First-principles data

When a free-standing (100) film of 6 cation layers cut from antipolar orthorhombic (Pbca) ZrO2 (indexed on a 10.1 × 5.3 × 5.1 Å cell, with 2 × (O replaced by NH) on each face per 27 Å² cell) is calculated with r2SCAN+rVV10 (remark: not checked against measurements), the change from the bulk in the spacing between cation layers 1 and 2 (counted from the surface, mean of both faces) is -5.6 %, the change from the bulk in the spacing between cation layers 2 and 3 (counted from the surface, mean of both faces) is -0.3 % and the change from the bulk in the spacing between cation layers 3 and 4 (counted from the surface, mean of both faces) is -0.2 %.
We ran r2SCAN+rVV10 on an unsupported 5-cation-layer HfO2 (-111) slab cleaved from the monoclinic P21/c phase (+3% equibiaxial strain, adsorbate-free) (remark: this method missed its lab check) and found that its change from the bulk in the spacing between cation layers 1 and 2 (counted from the surface, mean of both faces) is 0.3 % and its change from the bulk in the spacing between cation layers 2 and 3 (counted from the surface, mean of both faces) is -0.1 %.
When a vacuum-separated Hf0.5Zr0.5O2 (101) slab containing 8 cation planes and constructed from the non-centrosymmetric orthorhombic structure (space group Pca2_1) (polar axis c, Hf and Zr in alternate planes, in-plane lattice relaxed, with areas as cut, with 1 × (OH⁻ added on the positive face and H⁺ added on the negative face) per 37 Å² cell) is calculated with r2SCAN+rVV10 (remark: not checked against measurements), the change from the bulk in the spacing between cation layers 1 and 2 (counted from the polarization's positive face) is -9.1 %, the change from the bulk in the spacing between cation layers 2 and 3 (counted from the polarization's positive face) is 1.4 %, the change from the bulk in the spacing between cation layers 3 and 4 (counted from the polarization's positive face) is 0.2 %, the change from the bulk in the spacing between cation layers 4 and 5 (counted from the polarization's positive face) is 1.8 %, the change from the bulk in the spacing between cation layers 5 and 6 (counted from the polarization's positive face) is -1.3 % and the change from the bulk in the spacing between cation layers 6 and 7 (counted from the polarization's positive face) is 6.1 %.